Q: What does r2SCAN + spin-orbit coupling give for electrons in NaIO3 (space group Pnma)?
A: The thermoelectric power (TEP) at 600 K with doping of 1e+18 per cubic centimetre is -696 μV K⁻¹, the thermoelectric power (TEP) at 600 K with doping of 1e+19 per cubic centimetre is -498 μV K⁻¹, the thermoelectric power (TEP) at 600 K with doping of 1e+20 per cubic centimetre is -302 μV K⁻¹ and the thermoelectric power (TEP) at 600 K with doping of 1e+21 per cubic centimetre is -125 μV K⁻¹.